Computed values

SnHf2GeO8 (space group P2)
functional: DFT-r2SCAN
average volume per atom: 11.3 A^3/atom

AgCuIn4 (space group Cmme)
functional: PET-OMat-S (machine-learned potential)
remark: doubtful: it relaxed to a cell whose proportions differ from the given one's by over 8%
average volume per atom: 21.9 A^3/atom